the reaction HCHO* → HCO* + H* on Rh(111) precovered with 11.9 F per nm², 1.01 nm² cell; optB88-vdW//rev-vdW-DF2 (remark: the same calculation in rev-vdW-DF2 missed its lab check on clean surfaces' barriers; the barrier may be too high, as the path starts above the reactants' lowest state; only an estimate, as no saddle converged); activation energy (Ea) relative to the adsorbed reactant state 1.50 eV; change in apparent activation energy relative to the clean surface, both measured from the gas phase 1.12 eV
fully OH-terminated Si(111) surface, recoil ejection of Si from the surface, kick along the outward normal to the Si atom, which has 4 Si-Si bonds to the surface and lies 2.92 Å below the highest atom, 1.15 nm² cell at 0 K, one trajectory after a recoil of 13.62 eV; r2SCAN molecular dynamics; height gained by the silicon atom after 5.67 fs 0.54 Å; height gained by the silicon atom after 11.76 fs 1.07 Å; height gained by the silicon atom after 17.34 fs 1.52 Å; height gained by the silicon atom after 25 fs 2.05 Å; height gained by the silicon atom after 33.74 fs 2.58 Å; height gained by the silicon atom after 42.36 fs 3.06 Å
rutile GeO2 in P42/mnm, Cu on Ge's site, charge 0, spin 3/2, about Cs symmetry, nucleus: O with 2 Ge at 1.82 to 1.87 Å and 1 Cu at 1.94 Å, 1.94 Å from the atom with the most spin; r2SCAN on HSE06 geometries (remark: in a test radical the isotropic part was over 25% off the all-electron value); ¹⁷O hyperfine coupling (Axx + Ayy + Azz)/3 -23.5 MHz; anisotropic ¹⁷O hyperfine coupling constant b (A∥ = a + 2b) -7.18 MHz
coherent, periodic multilayer of rock-salt-type MgO and ZnO with layers parallel to (110), 2 and 2 cation planes in turn, stress-free, space group Pmmn, pseudocubic axes a ≤ b; LDA (remark: the same calculation in PBEsol on the r2SCAN+rVV10 structure missed its lab check); optical relative permittivity parallel to a 3.92; electronic dielectric constant ε∞ along b 3.92; clamped-ion dielectric constant in the c direction 4.10
elementary step Al(C₂H₅)₃F* → Al(C₂H₅)₃* + F* on D0₂₃-type ZrAl₃(110) with Al termination; RPBE//rev-vdW-DF2 (remark: further bonds break past the saddle); activation energy (Ea) relative to the adsorbed reactant state 0.90 eV
2H-stacked WSe₂ (P63/mmc) in which hafnium substitutes for 4.17% of the tungsten atoms (impurity density 6.7×10²⁰ cm⁻³), bulk layered crystal, periodic array of neutral dopants, at the undoped r2SCAN+rVV10 lattice, no spin-orbit coupling; r2SCAN on r2SCAN+rVV10 geometries (remark: not checked against measurements); shift with doping of the lowest-lying state of the split conduction band minimum (CBM) -0.014 eV; lowest-sublevel spectral weight of the split conduction band minimum (CBM) 37 %; ΔEC on doping, 2nd-lowest sublevel of the split edge 0.049 eV; spectral weight of the second-lowest sublevel of the split CBM 29 %; doping-induced shift of the third-lowest sublevel of the split conduction band edge 0.121 eV; spectral weight of the third-lowest CBM-derived level 29 %
ordered Mg₀.₅Zn₀.₅Se in P4̄m2, oxygen-on-selenium substitution, an ordered alloy, with the pure elements as reservoirs; r2SCAN+rVV10 with HSE06 band edges (remark: not checked against measurements); defect formation energy at mid-gap -1.21 eV; favoured charge state with the Fermi energy at the middle of the band gap 0.00 e
alpha-quartz SiO2 in P3221, Ga on Si's site next to interstitial Na, in its lowest form at each charge; HSE06 (remark: not checked against measurements); change in defect formation energy at -1.5% volumetric strain under hydrostatic deformation, charge state 0 83 meV; change in defect formation energy at +1.5% volumetric strain under hydrostatic deformation, charge state 0 -76 meV; change in defect formation energy at -2% biaxial strain in the (001) plane for charge state 0 268 meV; change in defect formation energy at +2% biaxial strain in the (001) plane for charge state 0 -231 meV; formation energy at -1% strain under [100] uniaxial stress relative to the unstrained crystal, charge state 0, energetically most favourable orientation 44 meV; formation energy at +1% strain under [100] uniaxial stress relative to the unstrained crystal, charge state 0, energetically most favourable orientation -89 meV